Computed values

* amorphous InGaZnO4, Ga atom (bonded to 5 O; 3.88 Å from the defect) at interstitial H (charge -1; as H on metal; nearest metals Ga at 1.6 Å, Zn at 1.8 Å, Ga at 2.9 Å, In at 3.0 Å and Ga at 3.2 Å): HSE06 on r²SCAN geometries (remark: such values missed their lab check; a learned potential made the glass; usually not the lowest form at this charge; the sign means little, as η is near 1) nuclear quadrupole coupling constant C_Q of ⁷¹Ga 10.3 MHz